Simulation summary

* MgZrAs [P4/nmm]: r²SCAN formation energy -0.77 eV atom⁻¹
* CeOs2Si2 [I4/mmm]: r²SCAN interband imaginary permittivity ε″ at 0.5 eV 44, interband imaginary permittivity ε″ at 0.75 eV 33, interband imaginary permittivity ε″ at 1 eV 43, interband imaginary permittivity ε″ at 1.25 eV 28, interband imaginary permittivity ε″ at 1.5 eV 19, interband imaginary permittivity ε″ at 2 eV 15